First-principles data

2H-MoSe2, substitutional Ge on the Mo site (Ge_{Mo}), best-case growth conditions for incorporation, μ_Ge = -0.07 eV and μ_Mo = -1.44 eV with the elemental standard states as zero by r²SCAN+rVV10 with HSE06 band edges (remark: not checked against measurements) => E_f(q = +1, E_F = E_VBM) 3.09 eV, E_f(q = 0, E_F = E_VBM) 3.12 eV, E_f(q = -1, E_F = E_VBM) 3.62 eV, E_f(q = -2, E_F = E_VBM) 4.53 eV, defect formation energy at mid-gap 2.92 eV
cuprite (Cu2O), substitutional Ca on the Cu site (Ca_{Cu}), best-case growth conditions for incorporation, μ_Ca = -4.92 eV and μ_Cu = 0 eV with the elemental standard states as zero by r²SCAN with HSE06 band edges (remark: not converged with the cell's size; not checked against measurements) => E_f(q = +1, E_F = E_VBM) 0.90 eV, defect formation energy at mid-gap 1.91 eV
GeSi3 (space group P-4m2, #115), substitutional Fe on the Si site (Fe_{Si}), chemically ordered alloy, 2g lattice site, coordination shell of 2 Si and 2 Ge with mean radius 2.38 Å, chemical potential limit most favourable to the defect (Fe: -0.84 eV, Si: 0 eV, pure elements taken as zero) by r²SCAN with HSE06 band edges (remark: the defect may not keep this charge in a larger cell; not checked against measurements) => E_f(q = -2, E_F = E_VBM) 5.13 eV
zinc-blende AlP (space group F-43m, #216), interstitial Co atom (Co_{i}), at the chemical-potential limit giving the lowest formation energy, Δμ(Co) = -0.33 eV (elemental reference) by r²SCAN with HSE06 band edges (remark: a lower state may be missing; the defect may not keep this charge in a larger cell; an unsure finite-size correction; not checked against measurements) => E_f(q = +3, E_F = E_VBM) 0.98 eV
hexagonal InN, substitutional Cl on the N site (Cl_{N}), μ_Cl = -1.95 eV and μ_N = -0.2 eV, referenced to the elements by r²SCAN with HSE06 band edges (remark: an unsure finite-size correction; not converged with the cell's size; not checked against measurements) => E_f(q = +2, E_F = E_VBM) -1.32 eV, defect formation energy at mid-gap -0.64 eV
zinc-blende GeSi (space group F-43m), Mn on Ge's site, in the growth that favours it most, with chemical potentials relative to the elements of -0.83 eV for Mn and 0 eV for Ge by r²SCAN with HSE06 band edges (remark: not checked against measurements) => E_f(q = +1, E_F = E_VBM) 2.58 eV, E_f(q = 0, E_F = E_VBM) 2.63 eV, E_f(q = -1, E_F = E_VBM) 3.20 eV, E_f(q = -2, E_F = E_VBM) 4.22 eV, defect formation energy at mid-gap 2.63 eV
Al7GaN8 (space group Cm, #8), interstitial Mo atom (Mo_{i}), chemically ordered alloy, growth conditions giving the lowest formation energy, Δμ(Mo) = -0.16 eV with respect to elemental Mo by r²SCAN with HSE06 band edges (remark: a lower state may be missing; not checked against measurements) => E_f(q = +1, E_F = E_VBM) 6.41 eV, E_f(q = 0, E_F = E_VBM) 10.11 eV, E_f(q = -1, E_F = E_VBM) 15.20 eV, E_f(q = -2, E_F = E_VBM) 20.35 eV
2H-WSe2 (space group P63/mmc), Be on W's site, in the growth that favours it most, with chemical potentials relative to the elements of -1.88 eV for Be and -1.83 eV for W by r²SCAN+rVV10 with HSE06 band edges (remark: not checked against measurements) => E_f(q = 0, E_F = E_VBM) 3.89 eV
gamma-InSe (space group R3m, #160), interstitial Na atom (Na_{i}), at the chemical-potential limit giving the lowest formation energy, Δμ(Na) = -1.44 eV (elemental reference) by r²SCAN+rVV10 with HSE06 band edges (remark: a lower state may be missing; not checked against measurements) => E_f(q = +1, E_F = E_VBM) -0.53 eV, defect formation energy at mid-gap 0.05 eV
α-N4Si3, substitutional C on the Si site (C_{Si}), substituting at Wyckoff site 6c with 4 N around it at a mean 1.74 Å, best-case growth environment for doping, C at 0 eV and Si at -1.6 eV versus their elemental reservoirs by r²SCAN with HSE06 band edges (remark: not checked against measurements) => E_f(q = 0, E_F = E_VBM) 4.26 eV, E_f(q = -1, E_F = E_VBM) 8.66 eV, E_f(q = -2, E_F = E_VBM) 13.59 eV, defect formation energy at mid-gap 4.26 eV
tetragonal GeO2, substitutional As on the O site (As_{O}), best-case growth conditions for incorporation, μ_As = -0.07 eV and μ_O = -2.7 eV with the elemental standard states as zero by r²SCAN with HSE06 band edges (remark: an unsure finite-size correction; not checked against measurements) => E_f(q = +5, E_F = E_VBM) -4.91 eV, E_f(q = +4, E_F = E_VBM) -2.29 eV, E_f(q = +3, E_F = E_VBM) -1.24 eV, defect formation energy at mid-gap 4.39 eV
HfO4Zr (space group Cmmm, #65), substitutional Ta on the Zr site (Ta_{Zr}), best-case growth conditions for incorporation, μ_Ta = -0.09 eV and μ_Zr = -2.66 eV with the elemental standard states as zero by r²SCAN with HSE06 band edges (remark: the host itself is unstable; the chemical potentials are unsure; not checked against measurements) => E_f(q = +1, E_F = E_VBM) -4.08 eV, E_f(q = 0, E_F = E_VBM) 0.36 eV, defect formation energy at mid-gap -1.43 eV
beta-CSi, substitutional Sc on the C site (Sc_{C}), best-case growth conditions for incorporation, μ_Sc = -1.22 eV and μ_C = -0.06 eV with the elemental standard states as zero by r²SCAN with HSE06 band edges (remark: not converged with the cell's size; the defect may not keep this charge in a larger cell; an unsure finite-size correction; not checked against measurements) => E_f(q = +5, E_F = E_VBM) 6.30 eV
HfSiO4 (space group I41/amd), interstitial P, in the growth that favours it most, with chemical potentials relative to the elements of 0 eV for P by r²SCAN with HSE06 band edges (remark: a lower state may be missing; not checked against measurements) => E_f(q = -4, E_F = E_VBM) 29.13 eV
m-O2Zr, substitutional Ru on the Zr site (Ru_{Zr}), using elemental reference phases for the atomic chemical potentials by HSE06 (remark: a hybrid suits this metal reservoir poorly; not checked against measurements) => E_f(q = -2, E_F = E_VBM) 15.59 eV, E_f(q = -4, E_F = E_VBM) 25.66 eV
rhombohedral Sb2Te3 (space group R-3m), interstitial W, in the growth that favours it most, with chemical potentials relative to the elements of 0 eV for W by r²SCAN+rVV10 with HSE06 band edges (remark: an unsure finite-size correction; a lower state may be missing; not checked against measurements) => E_f(q = +4, E_F = E_VBM) 2.89 eV, E_f(q = +2, E_F = E_VBM) 2.64 eV, defect formation energy at mid-gap 3.07 eV
tausonite (O3SrTi), substitutional Y on the Ti site (Y_{Ti}), best-case growth conditions for incorporation, μ_Y = -8.04 eV and μ_Ti = -8.87 eV with the elemental standard states as zero by r²SCAN with HSE06 band edges (remark: not checked against measurements) => E_f(q = +1, E_F = E_VBM) 2.89 eV, E_f(q = -1, E_F = E_VBM) 2.89 eV, defect formation energy at mid-gap 1.23 eV
sphalerite TeZn, substitutional Re on the Zn site (Re_{Zn}), best-case growth conditions for incorporation, μ_Re = 0 eV and μ_Zn = -0.82 eV with the elemental standard states as zero by r²SCAN+rVV10 with HSE06 band edges (remark: the defect may not keep this charge in a larger cell; not checked against measurements) => E_f(q = +3, E_F = E_VBM) 2.79 eV
rutile O2Sn, interstitial N atom (N_{i}), at the chemical-potential limit giving the lowest formation energy, Δμ(N) = -1.03 eV (elemental reference) by r²SCAN with HSE06 band edges (remark: a lower state may be missing; an unsure finite-size correction; not checked against measurements) => E_f(q = +3, E_F = E_VBM) 2.04 eV
α-GeTe (space group R3m), Ti on Ge's site, in the growth that favours it most, with chemical potentials relative to the elements of -2.34 eV for Ti and 0 eV for Ge by r²SCAN+rVV10 with HSE06 band edges (remark: the defect may not keep this charge in a larger cell; not checked against measurements) => E_f(q = -1, E_F = E_VBM) 2.33 eV, E_f(q = -3, E_F = E_VBM) 4.05 eV, E_f(q = -4, E_F = E_VBM) 4.95 eV
Al7N8Sc (space group Cm, #8), substitutional Fe on the Sc site (Fe_{Sc}), ordered phase of the alloy, optimal growth conditions for incorporation, chemical potentials of 0 eV (Fe) and -3.33 eV (Sc) relative to their elemental references by r²SCAN with HSE06 band edges (remark: the host itself is unstable; the chemical potentials are unsure; an unsure finite-size correction; not checked against measurements) => E_f(q = +3, E_F = E_VBM) -2.13 eV
alpha-SnO (space group P4/nmm), Er on Sn's site, in the growth that favours it most, with chemical potentials relative to the elements of -5.68 eV for Er and 0 eV for Sn by r²SCAN+rVV10 with HSE06 band edges + a hydrogenic model with r²SCAN's band mass (remark: an unsure finite-size correction; the guest's 4f shell is frozen; not checked against measurements) => E_f(q = 0, E_F = E_VBM) 2.04 eV
2H-WS2 (space group P63/mmc), P on W's site, in the growth that favours it most, with chemical potentials relative to the elements of -0.33 eV for P and -2.43 eV for W by r²SCAN+rVV10 with HSE06 band edges (remark: not checked against measurements) => E_f(q = +1, E_F = E_VBM) 3.30 eV, E_f(q = 0, E_F = E_VBM) 3.23 eV, E_f(q = -1, E_F = E_VBM) 3.63 eV, defect formation energy at mid-gap 2.84 eV
wurtzite AlN (space group P6_3mc, #186), substitutional Pt on the Al site (Pt_{Al}), best-case growth conditions for incorporation, μ_Pt = -0.25 eV and μ_Al = -2.23 eV with the elemental standard states as zero by r²SCAN with HSE06 band edges (remark: an unsure finite-size correction; not checked against measurements) => E_f(q = +3, E_F = E_VBM) 3.04 eV, E_f(q = -3, E_F = E_VBM) 16.94 eV
h-BN (space group P63/mmc), Pd on B's site, in the growth that favours it most, with chemical potentials relative to the elements of 0 eV for Pd and -1.77 eV for B by r²SCAN+rVV10 with HSE06 band edges (remark: not converged with the cell's size; the defect may not keep this charge in a larger cell; an unsure finite-size correction; not checked against measurements) => E_f(q = +2, E_F = E_VBM) 6.23 eV
alpha-quartz O2Si (space group P3_221, #154), substitutional Nb on the Si site (Nb_{Si}), best-case growth conditions for incorporation, μ_Nb = -0.73 eV and μ_Si = -1.41 eV with the elemental standard states as zero by r²SCAN with HSE06 band edges (remark: not converged with the cell's size; an unsure finite-size correction; not checked against measurements) => E_f(q = -3, E_F = E_VBM) 24.31 eV
rhombohedral LiNbO3 (space group R3c, #161), substitutional N on the O site (N_{O}), best-case growth conditions for incorporation, μ_N = -1.03 eV and μ_O = -3.54 eV with the elemental standard states as zero by r²SCAN with HSE06 band edges (remark: an unsure finite-size correction; not checked against measurements) => E_f(q = +5, E_F = E_VBM) -7.82 eV
m-HfO2, substitutional N on the O site (N_{O}), site symmetry label 4e, neighbours 3 Hf and 1 O, mean separation 2.19 Å, best-case growth environment, elemental-referenced chemical potentials of -1.03 eV (N) and -4.13 eV (O) by r²SCAN with HSE06 band edges (remark: not checked against measurements) => E_f(q = +3, E_F = E_VBM) -1.75 eV, E_f(q = +2, E_F = E_VBM) -0.57 eV, E_f(q = +1, E_F = E_VBM) 0.98 eV, E_f(q = 0, E_F = E_VBM) 2.43 eV, E_f(q = -1, E_F = E_VBM) 4.55 eV, defect formation energy at mid-gap 1.71 eV
C40 MoSi2, substitutional Se on the Si site (Se_{Si}), best-case growth conditions for incorporation, μ_Se = -0.94 eV and μ_Si = -0.49 eV with the elemental standard states as zero by r²SCAN with HSE06 band edges (remark: an unsure finite-size correction; the defect may not keep this charge in a larger cell; not checked against measurements) => E_f(q = -2, E_F = E_VBM) 5.31 eV
trigonal Te, interstitial W atom (W_{i}), at the chemical-potential limit giving the lowest formation energy, Δμ(W) = -0.34 eV (elemental reference) by r²SCAN+rVV10 with HSE06 band edges (remark: an unsure finite-size correction; a lower state may be missing; the defect may not keep this charge in a larger cell; not checked against measurements) => E_f(q = +4, E_F = E_VBM) 2.96 eV, E_f(q = -2, E_F = E_VBM) 4.42 eV
YAl3N4 (space group Cm), Mn on Y's site, an ordered alloy, in the growth that favours it most, with chemical potentials relative to the elements of -0.36 eV for Mn and -2.89 eV for Y by r²SCAN with HSE06 band edges (remark: the host itself is unstable; the chemical potentials are unsure; not checked against measurements) => E_f(q = +2, E_F = E_VBM) -3.98 eV, E_f(q = +1, E_F = E_VBM) -2.90 eV, E_f(q = 0, E_F = E_VBM) -1.13 eV, E_f(q = -1, E_F = E_VBM) 1.29 eV, E_f(q = -2, E_F = E_VBM) 5.86 eV, defect formation energy at mid-gap -1.13 eV
O6Pb2TiZr (space group R3m, #160), substitutional S on the O site (S_{O}), 9b site, nearest neighbors 1 Ti + 1 Zr, mean bond length 2.05 Å, growth limit giving the lowest formation energy, Δμ(S) = -0.92 eV and Δμ(O) = -2.09 eV vs. the elemental phases by r²SCAN with HSE06 band edges (remark: not checked against measurements) => E_f(q = +5, E_F = E_VBM) -3.77 eV, E_f(q = +4, E_F = E_VBM) -1.88 eV, E_f(q = +3, E_F = E_VBM) -0.55 eV, E_f(q = +2, E_F = E_VBM) 0.21 eV, E_f(q = +1, E_F = E_VBM) 1.51 eV, E_f(q = 0, E_F = E_VBM) 2.30 eV